First-principles data

hexagonal La<sub>2</sub>O<sub>3</sub> [No. 164], Si-on-La substitution paired with a Sr-on-La substitution (SiLa–SrLa), charge +1, spin 1/2, about C1 symmetry, nucleus: La with 7 O at 2.33 to 2.69 Å, 2.61 Å from the atom with the most spin by DD-PBE0 on HSE06 geometries (remark: a lower, rearranged state exists; the isotropic part lacks core polarization) -> isotropic ¹³⁹La hyperfine coupling a 7.62 MHz, axial ¹³⁹La hyperfine coupling b (A∥ = a + 2b) 30.7 MHz